compound, space group, system, method, remark, result
Sr8PdPtAu2, P2/m, -, DFT-r2SCAN, -, zz component of the Au electric-field-gradient tensor in its principal axis system -3.26 ×10²¹ V/m²; Au-site field-gradient asymmetry parameter 0.50; absolute value of the nuclear quadrupole coupling constant of gold 43.1 MHz; highest nuclear quadrupole resonance frequency of gold 22.4 MHz
Mn2CuAu6, P4_2/mnm, -, r²SCAN + SOC, -, orbital moment of Mn for c-axis magnetisation 0.000 μB; m_orb(Mn) for M ∥ a 0.004 μB
Rb4ThMo4O16, C2/c, Nb on Th's site, r²SCAN with HSE06 band edges, further charges may be stable, charge-state transition level (+/0) referenced to the VBM 3.68 eV; charge-state transition level (+/0) under the CBM 1.46 eV; charge-state transition level (0/-) referenced to the VBM 4.38 eV; charge-state transition level (0/-) under the CBM 0.77 eV; charge-state transition level (-/2-) referenced to the VBM 5.10 eV; charge-state transition level (-/2-) under the CBM 0.04 eV
YAsSe, P4/nmm, -, DFT-r2SCAN, -, luminous transmittance of a 10 nm thick film 58 %